formula	system	functional	remark	Huang–Rhys factor on the q = -1 potential energy surface, starting from the q = -2 structure	effective mode energy in charge state -1, one-dimensional -1/-2 configuration coordinate [meV]	Huang–Rhys factor on the q = -2 potential energy surface, starting from the q = -1 structure	effective mode energy in charge state -2, one-dimensional -1/-2 configuration coordinate [meV]
cubic gallium arsenide	pair made of Si at the As position and an As monovacancy (Si_{As}–V_{As}), net spin 1 μB at charge -1 and 0 μB at charge -2, in a metastable form at charge -1	r2SCAN	one charge is never the lowest (negative U); the pair isn't bound at some charges; one vibration describes it poorly; such values missed their lab check	52	9	44	11